Computed values

When LaMn6GaGe5 (lanthanum manganese gallium germanide) in Cm is calculated with DFT-r2SCAN, the maximum on-site magnetic moment is 3.40 μ_B, the Js is 0.00 T, the absolute spin polarisation at the Fermi level is 0.0 % and the E(lowest non-FM order) − E(FM) is -38 meV per magnetic atom. We ran DFT-r2SCAN on Li2CoOSe in I4/mmm and found that its maximum on-site magnetic moment is 2.31 μ_B, its Js is 0.00 T and its E(lowest non-FM order) − E(FM) is -62 meV per magnetic atom. When Cr2Si5O12 in C222 is calculated with r2SCAN+U, the maximum on-site magnetic moment is 3.01 μ_B, the Js is 0.00 T and the E(lowest non-FM order) − E(FM) is -49 meV per magnetic atom. When Ta2Re2Co3 in P6/mmm is calculated with DFT-r2SCAN, the maximum on-site magnetic moment is 1.71 μ_B, the Js is 0.00 T, the absolute spin polarisation at the Fermi level is 0.0 % and the E(lowest non-FM order) − E(FM) is -23 meV per magnetic atom. When Li2HfV2O5 (lithium hafnium vanadium oxide) in C2/m is calculated with DFT-r2SCAN, the maximum on-site magnetic moment is 1.99 μ_B, the Js is 0.00 T and the E(lowest non-FM order) − E(FM) is -287 meV per magnetic atom. We ran r2SCAN+U on MnCrO2(OH)2 in Fdd2 and found that its maximum on-site magnetic moment is 3.37 μ_B, its Js is 0.00 T and its E(lowest non-FM order) − E(FM) is -33 meV per magnetic atom. When Sr7Co2O11 (strontium cobalt oxide) in I4/mmm is calculated with DFT-r2SCAN (remark: the magnetic order is undecided), the maximum on-site magnetic moment is 1.93 μ_B, the Js is 0.20 T, the absolute spin polarisation at the Fermi level is 58 % and the E(lowest non-FM order) − E(FM) is 0.0 meV per magnetic atom. When LiBaMnO4 (lithium barium manganese oxide) in P6_3 is calculated with DFT-PBE, the maximum on-site magnetic moment is 1.37 μ_B, the Js is 0.00 T and the E(lowest non-FM order) − E(FM) is -2 meV per magnetic atom. When PdAuF5 (palladium gold fluoride) in Cm is calculated with DFT-r2SCAN, the maximum on-site magnetic moment is 1.07 μ_B, the Js is 0.00 T, the absolute spin polarisation at the Fermi level is 81 % and the E(lowest non-FM order) − E(FM) is -29 meV per magnetic atom. We ran DFT-r2SCAN on NiF4 (nickel fluoride) in C2/m and found that its maximum on-site magnetic moment is 1.07 μ_B, its Js is 0.21 T, its absolute spin polarisation at the Fermi level is 100 % and its E(lowest non-FM order) − E(FM) is 1 meV per magnetic atom. When Fe2O3 (iron oxide) in Cm is calculated with DFT-r2SCAN, the maximum on-site magnetic moment is 3.76 μ_B, the Js is 0.00 T and the E(lowest non-FM order) − E(FM) is -332 meV per magnetic atom. Experiment gives Fe2O3 (maghemite (γ)) a saturation magnetisation of 0.54 T (298 K). Experiment gives Fe2O3 (α, corundum, R-3c) an ordered moment of 5 μB (for Fe, approximate, neutron diffraction). We ran r2SCAN+U on LiNi3F12 (lithium nickel fluoride) in R3 and found that its maximum on-site magnetic moment is 2.19 μ_B and its Js is 0.21 T. We ran r2SCAN+U on Cs2WF6 in P-3m1 (remark: the magnetic order is undecided) and found that its maximum on-site magnetic moment is 0.95 μ_B, its Js is 0.14 T and its E(lowest non-FM order) − E(FM) is 0.0 meV per magnetic atom. When cubic perovskite BaVO3 is calculated with r2SCAN+U, the maximum on-site magnetic moment is 0.94 μ_B, the Js is 0.19 T, the absolute spin polarisation at the Fermi level is 100 % and the E(lowest non-FM order) − E(FM) is 16 meV per magnetic atom. When Ag3CuF6 in P-1 is calculated with r2SCAN+rVV10, the maximum on-site magnetic moment is 1.07 μ_B, the Js is 0.00 T and the E(lowest non-FM order) − E(FM) is -18 meV per magnetic atom. We ran DFT-r2SCAN on MgScVO4 in Imma and found that its maximum on-site magnetic moment is 1.52 μ_B and its Js is 0.00 T. We ran DFT-r2SCAN on K4CuF6 (potassium copper fluoride) in I4/mmm (remark: the magnetic order is undecided) and found that its maximum on-site magnetic moment is 0.76 μ_B, its Js is 0.06 T, its absolute spin polarisation at the Fermi level is 100 % and its E(lowest non-FM order) − E(FM) is 0.0 meV per magnetic atom. We ran DFT-r2SCAN on Rb2TcI6 (rubidium technetium iodide) in Fm-3m and found that its maximum on-site magnetic moment is 2.38 μ_B, its Js is 0.00 T and its E(lowest non-FM order) − E(FM) is -12 meV per magnetic atom. We ran DFT-HSE06 on SnReF8 (tin rhenium fluoride) in P4/mmm and found that its maximum on-site magnetic moment is 1.38 μ_B, its Js is 0.00 T and its E(lowest non-FM order) − E(FM) is -106 meV per magnetic atom. When Fe3IrP2 (iron iridium phosphide) in Pmc2_1 is calculated with DFT-r2SCAN, the maximum on-site magnetic moment is 2.53 μ_B, the Js is 0.00 T, the absolute spin polarisation at the Fermi level is 0.0 % and the E(lowest non-FM order) − E(FM) is -5 meV per magnetic atom. We ran r2SCAN+rVV10 on U3MoSb5 (uranium molybdenum antimonide) in P6_3/mcm and found that its maximum on-site magnetic moment is 2.55 μ_B, its Js is 0.23 T, its absolute spin polarisation at the Fermi level is 25 % and its E(lowest non-FM order) − E(FM) is -4 meV per magnetic atom. When La2Co17 intermetallic in R-3m is calculated with DFT-r2SCAN, the maximum on-site magnetic moment is 1.97 μ_B, the Js is 1.33 T, the absolute spin polarisation at the Fermi level is 69 % and the E(lowest non-FM order) − E(FM) is 91 meV per magnetic atom. We ran DFT-r2SCAN on Na3Mn4Sb4 (sodium manganese antimonide) in P4mm and found that its maximum on-site magnetic moment is 4.09 μ_B, its Js is 0.00 T, its absolute spin polarisation at the Fermi level is 0.0 % and its E(lowest non-FM order) − E(FM) is -196 meV per magnetic atom. When VNi3P (vanadium nickel phosphide) in P4/nmm is calculated with r2SCAN+rVV10 (remark: the magnetic order is undecided), the maximum on-site magnetic moment is 0.40 μ_B, the Js is 0.24 T, the absolute spin polarisation at the Fermi level is 11 % and the E(lowest non-FM order) − E(FM) is 1 meV per magnetic atom.